Computed values

Task: estimate the GGA-PBEsol result for a cobalt atom occupying a nickel lattice site (next to 2 Ir and 10 Ni) in IrNi<sub>7</sub> (Fm-3m) (substituted fraction x = 1/28).
Answer: average DOS within approximately ±0.4 eV of the Fermi level 1.536 states/eV per atom, spin polarisation of the electronic states near the Fermi level -42.99 %, total magnetization of the cell 19.62 μ_B and maximum local spin moment 1.726 μ_B

Task: estimate the GGA-PBEsol result for V<sub>5</sub>RuFe<sub>4</sub> (P4/mmm) (remark: without LO-TO splitting).
Answer: ω<sub>max</sub>(Γ) 306 cm⁻¹

Q: What does BEEF-vdW give for a (100) slab of ScGe<sub>2</sub> (Cmcm) (3.9 Å thin film)?
A: The electron work function is 4.30 eV.

Q: What does r²SCAN give for a neutral Pt vacancy in PtCu6 (R-3m) (28-atom cell)?
A: The maximum atomic displacement in the host lattice is 0.209 Å.

Task: estimate the GGA-PBEsol result for the (100) surface of HfWSi (Pnma) (6.9 Å film).
Answer: surface energy per unit area 3.41 J/m²

Q: What does HSEsol give for a neutral Se vacancy (site 6 of 7) in Cd4Zn4Se7Te (P3m1) (48-atom cell)?
A: The computed maximum bandgap in the neighbourhood of the Fermi energy is 0.739 eV and the computed gap between the highest occupied and lowest unoccupied levels is 0.739 eV.

Q: What does LAK give for a lithium atom occupying a germanium lattice site (6-fold site) in Sn<sub>2</sub>Ge<sub>3</sub>STe<sub>4</sub> (Cm) (substituted fraction x = 1/9) (remark: doubtful: it includes the strain energy of another functional's geometry)?
A: The substitution energy is -1.56 eV.

Q: What does LDA give for triclinic BaGeTe3 (P-1)?
A: The computed energy band gap is 0.00 eV.

Task: estimate the GGA-PBEsol result for Fr<sub>2</sub>TaCl<sub>6</sub> (Fm-3m) (remark: without LO-TO splitting).
Answer: ω<sub>max</sub>(Γ) 332 cm⁻¹

Q: What does SCAN+rVV10 give for Sn<sub>2</sub>Ge<sub>3</sub>SeTe<sub>4</sub> (R3m)?
A: The orientationally averaged effective hole mass (harmonic average) is 0.360 m₀.

Q: What does HSEsol give for a (010)-oriented film of GaAlN<sub>2</sub> (about 8 Å thick, with indium in place of the outermost gallium)?
A: The computed energy band gap is 2.41 eV.

Q: What does N12 give for Ag<sub>2</sub>Ga<sub>2</sub>TeSe<sub>3</sub> (Fmm2)?
A: The cell volume per atom is 25.9 Å^3/atom.

Task: estimate the rVV10 result for an atomically thin sheet of MnGeTe<sub>3</sub> (R-3) (1-layer-thick film).
Answer: formation energy from the elements 0.04 eV/atom

Task: estimate the PBEsol+D3(BJ) result for Cd<sub>3</sub>Zn<sub>2</sub>S<sub>2</sub>Se<sub>3</sub> (R3m).
Answer: orientationally averaged effective hole mass (harmonic average) 0.264 m₀

Task: estimate the r²SCAN result for a (11-20) slab of Zr<sub>3</sub>Ta<sub>2</sub>AlC<sub>2</sub> (P3m1) (7.9 Å thin film).
Answer: mean nearest-neighbour distance 2.329 Å, slab thickness d between the centres of the outermost atoms 6.589 Å and min. internuclear distance 2.068 Å

Task: estimate the HSE12s result for a (110)-oriented film of Ta<sub>4</sub>WRu (about 9 Å thick, with iron in place of the outermost ruthenium).
Answer: computed energy band gap 0.00 eV